Simulation summary

Formula	Symmetry	System	Method	Remark	Result
Ba4YSbO8	No. 65	free carriers (electrons)	r²SCAN with spin–orbit coupling	-	Seebeck coefficient (1e+18 cm⁻³ doping, 600 K) -512 μV/K; Seebeck coefficient (1e+19 cm⁻³ doping, 600 K) -316 μV/K; Seebeck coefficient (1e+20 cm⁻³ doping, 600 K) -138 μV/K
LaCuOS	P4/nmm	holes	HSE06 with spin–orbit coupling	-	Seebeck coefficient (1e+18 cm⁻³ doping, 600 K) 679 μV/K; Seebeck coefficient (1e+19 cm⁻³ doping, 600 K) 481 μV/K; Seebeck coefficient (1e+20 cm⁻³ doping, 600 K) 286 μV/K; Seebeck coefficient (1e+21 cm⁻³ doping, 600 K) 109 μV/K
YCu4In	No. 216	free carriers (electrons)	r²SCAN with spin–orbit coupling	The undoped crystal's own electrons and holes change the coefficient by 10 μV/K or more up to 10²⁰ per cm³ at 300 K, up to 10²⁰ at 600 K and up to 10²⁰ at 900 K, and the second set's often at heavier doping and lower temperature too. Those values, of which some even have their sign reversed, hang on the overlap, and on giving electrons and holes the same relaxation time. r2SCAN can close a real gap. HSE06 gives these bands no gap	Seebeck coefficient (1e+18 cm⁻³ doping, 600 K) 8 μV/K; Seebeck coefficient (1e+19 cm⁻³ doping, 600 K) 4 μV/K; Seebeck coefficient (1e+20 cm⁻³ doping, 600 K) -34 μV/K; Seebeck coefficient (1e+21 cm⁻³ doping, 600 K) -60 μV/K
C11H16N2O6Zn	P1	holes	HSE06 with spin–orbit coupling	-	Seebeck coefficient (1e+18 cm⁻³ doping, 600 K) 750 μV/K; Seebeck coefficient (1e+19 cm⁻³ doping, 600 K) 552 μV/K; Seebeck coefficient (1e+20 cm⁻³ doping, 600 K) 353 μV/K; Seebeck coefficient (1e+21 cm⁻³ doping, 600 K) 156 μV/K
CaCu2P2	I4/mmm	electrons	r²SCAN with spin–orbit coupling	The undoped crystal's own electrons and holes change the coefficient by 10 μV/K or more up to 10²¹ per cm³ at 300 K, up to 10²¹ at 600 K and up to 10²¹ at 900 K, and the second set's often at heavier doping and lower temperature too. Those values hang on the overlap, and on giving electrons and holes the same relaxation time. r2SCAN can close a real gap	Seebeck coefficient (1e+18 cm⁻³ doping, 600 K) -19 μV/K; Seebeck coefficient (1e+19 cm⁻³ doping, 600 K) -19 μV/K; Seebeck coefficient (1e+20 cm⁻³ doping, 600 K) -20 μV/K; Seebeck coefficient (1e+21 cm⁻³ doping, 600 K) -31 μV/K
Si2Te	Cmcm	holes	r²SCAN with spin–orbit coupling	The undoped crystal's own electrons and holes change the coefficient by 10 μV/K or more up to 10²⁰ per cm³ at 300 K, up to 10²⁰ at 600 K and up to 10²⁰ at 900 K, and the second set's often at heavier doping and lower temperature too. Those values, of which some even have their sign reversed, hang on the overlap, and on giving electrons and holes the same relaxation time. r2SCAN can close a real gap. HSE06 gives these bands a gap of 0.05 eV	Seebeck coefficient (1e+18 cm⁻³ doping, 600 K) -9 μV/K; Seebeck coefficient (1e+19 cm⁻³ doping, 600 K) -6 μV/K; Seebeck coefficient (1e+20 cm⁻³ doping, 600 K) 18 μV/K; Seebeck coefficient (1e+21 cm⁻³ doping, 600 K) 49 μV/K
3R-MoS2	No. 160	free carriers (electrons)	HSE06 with spin–orbit coupling	-	Seebeck coefficient (1e+18 cm⁻³ doping, 600 K) -693 μV/K; Seebeck coefficient (1e+19 cm⁻³ doping, 600 K) -495 μV/K; Seebeck coefficient (1e+20 cm⁻³ doping, 600 K) -300 μV/K; Seebeck coefficient (1e+21 cm⁻³ doping, 600 K) -128 μV/K
ZnSnAs2	No. 160	free carriers (electrons)	HSE06 with spin–orbit coupling	-	Seebeck coefficient (1e+18 cm⁻³ doping, 600 K) -63 μV/K; Seebeck coefficient (1e+19 cm⁻³ doping, 600 K) -125 μV/K; Seebeck coefficient (1e+20 cm⁻³ doping, 600 K) -120 μV/K
Ca2Al2O5	No. 69	holes in the valence band	r²SCAN with spin–orbit coupling	-	Seebeck coefficient (1e+18 cm⁻³ doping, 600 K) 651 μV/K; Seebeck coefficient (1e+19 cm⁻³ doping, 600 K) 452 μV/K; Seebeck coefficient (1e+20 cm⁻³ doping, 600 K) 254 μV/K; Seebeck coefficient (1e+21 cm⁻³ doping, 600 K) 74 μV/K
Cd5Te4S	No. 160	holes in the valence band	HSE06 with spin–orbit coupling	-	Seebeck coefficient (1e+18 cm⁻³ doping, 600 K) 457 μV/K; Seebeck coefficient (1e+19 cm⁻³ doping, 600 K) 263 μV/K; Seebeck coefficient (1e+20 cm⁻³ doping, 600 K) 114 μV/K; Seebeck coefficient (1e+21 cm⁻³ doping, 600 K) 60 μV/K
TlSbF6	R-3m	holes	r²SCAN with spin–orbit coupling	-	Seebeck coefficient (1e+18 cm⁻³ doping, 600 K) 808 μV/K; Seebeck coefficient (1e+19 cm⁻³ doping, 600 K) 610 μV/K; Seebeck coefficient (1e+20 cm⁻³ doping, 600 K) 411 μV/K; Seebeck coefficient (1e+21 cm⁻³ doping, 600 K) 211 μV/K
monoclinic YO(OH)	-	free carriers (electrons)	HSE06 with spin–orbit coupling	-	Seebeck coefficient (1e+18 cm⁻³ doping, 600 K) -494 μV/K; Seebeck coefficient (1e+19 cm⁻³ doping, 600 K) -299 μV/K; Seebeck coefficient (1e+20 cm⁻³ doping, 600 K) -126 μV/K; Seebeck coefficient (1e+21 cm⁻³ doping, 600 K) -73 μV/K
wurtzite MgTe	P63mc	holes	r²SCAN with spin–orbit coupling	-	Seebeck coefficient (1e+18 cm⁻³ doping, 600 K) 647 μV/K; Seebeck coefficient (1e+19 cm⁻³ doping, 600 K) 449 μV/K; Seebeck coefficient (1e+20 cm⁻³ doping, 600 K) 255 μV/K; Seebeck coefficient (1e+21 cm⁻³ doping, 600 K) 94 μV/K
Y3PO3	No. 12	holes in the valence band	HSE06 with spin–orbit coupling	-	Seebeck coefficient (1e+18 cm⁻³ doping, 600 K) 641 μV/K; Seebeck coefficient (1e+19 cm⁻³ doping, 600 K) 443 μV/K; Seebeck coefficient (1e+20 cm⁻³ doping, 600 K) 248 μV/K; Seebeck coefficient (1e+21 cm⁻³ doping, 600 K) 76 μV/K
Ba3Al4O9	No. 2	holes in the valence band	r²SCAN with spin–orbit coupling	The holes are so heavy that they may hop rather than move in bands, which the calculation assumes	Seebeck coefficient (1e+18 cm⁻³ doping, 600 K) 775 μV/K; Seebeck coefficient (1e+19 cm⁻³ doping, 600 K) 577 μV/K; Seebeck coefficient (1e+20 cm⁻³ doping, 600 K) 378 μV/K; Seebeck coefficient (1e+21 cm⁻³ doping, 600 K) 183 μV/K
BaNb2V2O11	No. 166	holes in the valence band	r²SCAN with spin–orbit coupling	-	Seebeck coefficient (1e+18 cm⁻³ doping, 600 K) 739 μV/K; Seebeck coefficient (1e+19 cm⁻³ doping, 600 K) 541 μV/K; Seebeck coefficient (1e+20 cm⁻³ doping, 600 K) 346 μV/K; Seebeck coefficient (1e+21 cm⁻³ doping, 600 K) 180 μV/K